Simulation summary

Task: estimate the PBEsol on HSE06 geometries result for Si on Al's site next to Ti on Al's site in wurtzite AlN (P63mc) (charge -1, spin 3/2, about C1 symmetry, nucleus: Al with 4 N at 1.80 to 1.90 Å, 3.19 Å from the atom with the most spin) (remark: the isotropic part lacks core polarization).
Answer: ²⁷Al isotropic hyperfine coupling constant 16.9 MHz and b(²⁷Al) = (A∥ − A_iso)/2 0.70 MHz